compound  symmetry  functional  result
CaFeTeO6  C2  Boltzmann equation in r2SCAN  share of the lattice thermal conductivity that is tunnelling between modes at 300 K by the Boltzmann equation in r2SCAN 2.96 %; mean width of the phonons, as a share of their frequency, at 300 K by the Boltzmann equation in r2SCAN 1.50 %
Hf<sub>5</sub>Al<sub>3</sub>N  P6<sub>3</sub>/mcm  r2SCAN meta-GGA  net magnetic moment 0.00 μB/atom
Na<sub>4</sub>Sr<sub>2</sub>TiAs<sub>4</sub>  Cc  HSE06 hybrid DFT  volume 27.3 Å³/atom
(310) Ti<sub>5</sub>Te<sub>4</sub> surface  I4/m  r2SCAN+rVV10  surface energy 0.62 J/m2